| Formula | Space group | Case | Functional | Remark | Result |
|---|---|---|---|---|---|
| SiO2-on-silicon system with (111) substrate orientation | - | O atom (bonded to 2 Si at 1.64 Å with an angle of 122°; 2.6 Å from the defect's centre; 2.6 Å into the amorphous SiO2 from the interface) at an O vacancy (charge 0; 2.2 Å into the amorphous SiO2 from the interface) in a stack | PBEsol ΔSCF on HSE06 geometries | atoms' shifts narrowly missed their lab check; one small model of the interface | O 1s binding energy shift relative to the average inside the defect-free amorphous SiO2 -0.64 eV; initial-state contribution to the O 1s core-level shift relative to the mean line position inside defect-free amorphous SiO2 0.01 eV; final-state contribution to the O 1s core-level shift relative to the mean line inside defect-free amorphous SiO2 -0.65 eV |
| a-HfO2/a-In3GaZn2O8 stack | - | O atom (bonded to 1 Ga at 1.90 Å, 1 Hf at 2.11 Å and 2 In at 2.22 to 2.29 Å; 2.4 Å from the defect's centre; 1.2 Å into the amorphous In3GaZn2O8 from the interface) at an O vacancy (charge 0; 1.6 Å into the amorphous In3GaZn2O8 from the interface) in a stack | r²SCAN ΔSCF on HSE06 geometries | atoms' shifts narrowly missed their lab check; one small model of the interface | O 1s binding energy shift relative to the average inside the defect-free amorphous In3GaZn2O8 0.31 eV |
| amorphous InGaZnO4 of low density (5.24 g/cm³) | - | O atom (neighbours Ga at 1.82 Å (which has 3 O), Zn at 1.86 Å (3 O), In at 2.24 Å (5 O); 2.65 Å from the defect) at an O vacancy holding one H (charge +1; as H on metal; the missing O was bonded to 2 Ga and 2 Zn; nearest metals Ga at 1.8 Å, Ga at 1.9 Å, Zn at 2.6 Å, Zn at 3.3 Å and Zn at 3.6 Å) | HSE06 ΔSCF on r²SCAN geometries | not checked against measurements; a learned potential made the glass; without the cell's charged background, about 0.2 eV higher per unit of positive charge | O 1s core-level shift (CLS) from the mean O binding energy in the pristine film 0.41 eV |
| non-crystalline In–Ga–Zn oxide with [In]:[Ga]:[Zn] = 1:3:2 | - | O atom (of a hydroxyl; neighbours Zn at 2.07 Å (which has 4 O), In at 2.12 Å (5 O); H at 0.974 Å; 0.97 Å from the defect) at interstitial H (charge +1; as a hydroxyl; nearest metals Zn at 2.4 Å, Zn at 2.5 Å, In at 2.6 Å, Ga at 2.6 Å and In at 2.7 Å) | HSE06 ΔSCF on r²SCAN geometries | a learned potential made the glass; without the cell's charged background, about 0.2 eV higher per unit of positive charge | O 1s core-level shift (CLS) from the mean O binding energy in the pristine film 0.86 eV |
| amorphous SiO2 on monolayer MoS2 | - | O atom (bonded to 1 H at 0.96 Å and 1 Si at 1.61 Å with an angle of 120°; 3.3 Å into the amorphous SiO2 from the interface) in a stack | HSE06 ΔSCF on HSE06+D3(BJ) geometries | atoms' shifts narrowly missed their lab check; one small model of the interface | O 1s binding energy shift relative to the average inside the amorphous SiO2 0.53 eV |
| OH/4H-SiC(0001) (1 OH on every top-layer Si) | - | O atom (bonded to C and Hf; accepting an H bond from O; one of 4 alike) of intact adsorbed Hf(OMe)4, coverage 1.02 per nm² | HSE06 ΔSCF on r²SCAN+rVV10 geometries | not checked against measurements; an idealized termination | O 1s core-level shift with respect to O bound to C and Hf in gaseous hafnium tetramethoxide -1.31 eV |
| non-crystalline In–Ga–Zn oxide with [In]:[Ga]:[Zn] = 1:1:2 | - | O atom (of a hydroxyl; neighbours Zn at 1.92 Å (which has 4 O), Zn at 2.01 Å (4 O), In at 2.45 Å (6 O); H at 0.988 Å; 0.99 Å from the defect) at interstitial H (charge +1; as a hydroxyl; nearest metals Zn at 2.3 Å, Zn at 2.5 Å, Ga at 2.5 Å, In at 2.9 Å and Ga at 3.0 Å) | LAK ΔSCF on r²SCAN geometries | a learned potential made the glass; without the cell's charged background, about 0.2 eV higher per unit of positive charge | O 1s core-level shift (CLS) from the mean O binding energy in the pristine film 1.24 eV |
| sinoite (Si2N2O) | - | nearest-neighbor Va_{O}–H_{i} pair, charge -1, atom: O with 2 Si at 1.62 to 1.64 Å, 3.4 Å from the defect | r²SCAN ΔSCF | such values missed their lab check | O 1s core-level shift (CLS) referenced to the ideal bulk crystal -0.73 eV; O 1s BE shift due to initial-state effects, relative to the perfect lattice -0.69 eV; final-state contribution to the O 1s core-level shift relative to the perfect crystal -0.04 eV |
| amorphous Ga-Zn-O with Ga:Zn = 1:1 | - | O atom (of a hydroxyl; neighbours Ga at 1.91 Å (which has 5 O), Zn at 1.97 Å (3 O); H at 0.970 Å; 0.97 Å from the defect) at interstitial H (charge -1; as a hydroxyl; nearest metals Ga at 2.4 Å, Zn at 2.4 Å, Zn at 2.7 Å, Zn at 3.1 Å and Zn at 3.2 Å) | HSE06 ΔSCF on r²SCAN geometries | a learned potential made the glass; metals trap two of the electrons, and in HSE06 such forms are almost never as stable as charge +1; includes a lasting rearrangement of the glass; without the cell's charged background, about 0.2 eV higher per unit of positive charge | O 1s core-level shift (CLS) from the mean O binding energy in the pristine film 1.21 eV |
| beta-Ga2O3 | #12 | nearest-neighbor Ge_{Ga}–Va_{O} pair, charge +1, on the O site with 3 Ga at 1.84 to 1.94 Å and the Ga site with 4 O at 1.84 to 1.87 Å, atom: O with 1 Ge at 1.84 Å and 2 Ga at 1.88 to 2.00 Å, 1.8 Å from the defect | HSE06 ΔSCF on r²SCAN geometries | such values missed their lab check | oxygen 1s core-electron binding energy minus its value at the same site in the defect-free lattice 0.54 eV; O 1s binding energy minus its site-averaged value in the defect-free lattice 0.67 eV |
| amorphous SiO2 between Ru(0001) electrodes with 1.1 more O per nm² | - | O atom (bonded to 2 Si at 1.61 to 1.62 Å with an angle of 146°; 2.5 Å from the defect's centre; 3.5 Å into the amorphous SiO2 from the electrode's outer plane) at F on O's site (2.4 Å into the amorphous SiO2 from the electrode's outer plane) in a stack | LAK ΔSCF on r²SCAN geometries | atoms' shifts narrowly missed their lab check; one small model of the interface | change in the same atom's O 1s binding energy on introducing the defect 0.69 eV |
| SiO2 on Si0.75Ge0.25(001) biaxially strained to the Si lattice constant | - | O atom (bonded to 2 Si at 1.60 to 1.61 Å with an angle of 146°; 3.8 Å from the defect's centre; 5.6 Å into the amorphous SiO2 from the interface) at interstitial H (charge -1; 4.3 Å into the amorphous SiO2 from the interface) in a stack | r²SCAN ΔSCF on HSE06 geometries | atoms' shifts narrowly missed their lab check; one small model of the interface; the alloy is an ordered stand-in | change in the same atom's O 1s binding energy on introducing the defect -0.60 eV |
| pristine Ir(111) | - | O atom (bonded to H and C, and to Ir of the surface) of intact adsorbed MeOH, coverage 0.98 per nm² | PBEsol ΔSCF on r²SCAN+rVV10 geometries | not checked against measurements | core-level O 1s binding-energy shift (relative to O bonded to H and C in gaseous MeOH, after adding the adsorbate-free surface's work function) -0.61 eV |
| rutile SnO2 | #136 | nearest-neighbor In_{Sn}–Nb_{Sn} pair, charge 0, atom: O with 1 Nb at 1.91 Å, 1 Sn at 2.08 Å and 1 In at 2.25 Å, 1.9 Å from the defect | r²SCAN ΔSCF | such values missed their lab check | O 1s core-level shift (CLS) referenced to the ideal bulk crystal -0.02 eV; O 1s BE shift due to initial-state effects, relative to the perfect lattice 0.25 eV; final-state contribution to the O 1s core-level shift relative to the perfect crystal -0.27 eV |
| non-crystalline In–Ga–Zn oxide with [In]:[Ga]:[Zn] = 5:1:6 | - | O atom (neighbours Ga at 2.02 Å (which has 4 O), Zn at 2.03 Å (4 O), In at 2.14 Å (5 O), In at 2.15 Å (5 O); 2.39 Å from the defect) at an O vacancy (charge 0; the missing O was bonded to 1 In, 1 Ga and 2 Zn; nearest metals Ga at 1.7 Å, In at 1.8 Å, Zn at 1.9 Å, Zn at 2.8 Å and Zn at 2.9 Å) | r²SCAN ΔSCF | not checked against measurements; a learned potential made the glass | O 1s core-level shift (CLS) from the mean O binding energy in the pristine film 0.46 eV |
| OH-terminated amorphous SiO2 (4.1 OH nm⁻²) | - | O atom (bonded to C and Ti, and to Si of the surface) of intact adsorbed Ti(OMe)4, coverage 0.69 per nm² | PBEsol ΔSCF on r²SCAN+rVV10 geometries | not checked against measurements; one small patch, and a learned potential made the glass; the surface is metastable, as it has a lower form | core-level O 1s binding-energy shift (relative to O bonded to C and Ti in gaseous Ti(OMe)4) 1.50 eV |
| pristine Ru(0001) | - | O atom (bonded to O, and to Ru of the surface) of intact adsorbed O2, coverage 0.99 per nm² | r²SCAN ΔSCF on r²SCAN+rVV10 geometries | not checked against measurements; at best metastable, as a reacted form is lower | work-function-corrected O 1s binding energy shift vs. O with 2 bonded H neighbours in H2O vapour (Φ of the adsorbate-free surface added) -4.58 eV; initial-state O 1s binding energy shift (vs. O bound to 2 H in gaseous H2O, work function of the adsorbate-free surface added) 1.96 eV; screening contribution ΔE_scr to the O 1s XPS shift from O with 2 H nearest neighbours in H2O vapour, after adding the surface's pre-adsorption work function -6.54 eV |
| clean NiSi(010) surface (indexed in Pnma with b as the shortest axis) | - | O atom (in OH; bonded to H, and to Si of the surface) of reacted acetic acid (split into C2H3O (on Ni and Si) and OH (on Si)), coverage 0.89 per nm² | r²SCAN ΔSCF on r²SCAN+rVV10 geometries | not checked against measurements; the thin slab distorts; the surface is metastable, as it has a lower form; other products may be lower | XPS chemical shift of O 1s vs. O bonded to H and C in the free AcOH molecule, corrected by adding the adsorbate-free surface's work function -4.06 eV; initial-state part of the O 1s shift (relative to O bonded to H and C in gaseous AcOH, after adding the adsorbate-free surface's work function) -0.85 eV; final-state (screening) part of the O 1s shift (relative to O bonded to H and C in gaseous AcOH, after adding the adsorbate-free surface's work function) -3.21 eV |
| non-crystalline In–Ga–Zn oxide with [In]:[Ga]:[Zn] = 2:1:2 | - | O atom (neighbours Ga at 1.79 Å (which has 4 O), In at 2.09 Å (5 O), In at 2.13 Å (5 O); 2.31 Å from the defect) at an O vacancy holding one H (charge +1; as H on metal; the missing O was bonded to 2 In, 1 Ga and 1 Zn; nearest metals Zn at 1.9 Å, In at 2.2 Å, Ga at 2.4 Å, In at 2.6 Å and Zn at 3.1 Å) | HSE06 ΔSCF on r²SCAN geometries | not checked against measurements; a learned potential made the glass; without the cell's charged background, about 0.2 eV higher per unit of positive charge | O 1s core-level shift (CLS) from the mean O binding energy in the pristine film 0.40 eV |
| monoclinic ZrO2 | - | nearest-neighbor Ge_{Zr}–O_{i} pair, charge -2, on the O site with 3 Zr at 2.05 to 2.16 Å, atom: O with 3 Zr at 2.04 to 2.28 Å and 4 O at 2.42 to 2.61 Å, part of the defect | r²SCAN ΔSCF | such values missed their lab check | O 1s binding energy minus its site-averaged value in the defect-free lattice -1.27 eV; initial-state component of the O 1s XPS chemical shift, referenced to the mean of all oxygen sites in the defect-free crystal -1.14 eV; screening contribution to the O 1s binding-energy shift vs. the oxygen site average in the pristine crystal -0.13 eV |
| amorphous Ga-Zn-O with Ga:Zn = 1:2 | - | O atom (neighbours Ga at 1.84 Å (which has 4 O), Ga at 1.92 Å (4 O), Zn at 1.97 Å (4 O), Zn at 2.42 Å (5 O)), defect-free, quenched sample 1 | HSE06 ΔSCF on r²SCAN geometries | not checked against measurements; a learned potential made the glass | O 1s core-level shift (CLS) from the mean O binding energy in the pristine film 0.34 eV |
| non-crystalline In–Ga–Zn oxide with [In]:[Ga]:[Zn] = 3:1:1 | - | O atom (of a hydroxyl; neighbours Ga at 1.88 Å (which has 4 O), In at 2.36 Å (5 O); H at 0.993 Å; 0.99 Å from the defect) at an O vacancy holding two H (charge +2; as one H on metal and a hydroxyl; the missing O was bonded to 3 In and 1 Ga; nearest metals Ga at 1.7 Å, In at 2.3 Å, In at 2.6 Å, In at 2.9 Å and In at 3.3 Å) | r²SCAN ΔSCF | a learned potential made the glass; without the cell's charged background, about 0.2 eV higher per unit of positive charge | O 1s core-level shift (CLS) from the mean O binding energy in the pristine film 1.45 eV |
| non-crystalline In–Ga–Zn oxide with [In]:[Ga]:[Zn] = 1:1:4 | - | O atom (neighbours Zn at 1.94 Å (which has 4 O), Zn at 2.07 Å (4 O), Zn at 2.10 Å (4 O), In at 2.18 Å (4 O); 1.91 Å from the defect) at an O vacancy holding one H (charge -1; as H on metal; the missing O was bonded to 4 Zn; nearest metals Zn at 1.9 Å, Zn at 2.1 Å, Zn at 2.1 Å, Zn at 2.8 Å and Zn at 3.0 Å) | HSE06 ΔSCF on r²SCAN geometries | not checked against measurements; a learned potential made the glass; it may ionize in a larger cell; metals trap two of the electrons, and in HSE06 such forms are almost never as stable as charge +1; without the cell's charged background, about 0.2 eV higher per unit of positive charge | O 1s core-level shift (CLS) from the mean O binding energy in the pristine film -0.95 eV |
| bare RuAl(110) | - | O atom (bonded to C, and to Al of the surface) of intact adsorbed COS, coverage 1.00 per nm² | PBEsol ΔSCF on r²SCAN+rVV10 geometries | not checked against measurements; at best metastable, as a reacted form is lower | ΔBE(O 1s) vs. O bonded to C in COS(g) (adsorbate-free surface work function Φ added) -5.09 eV |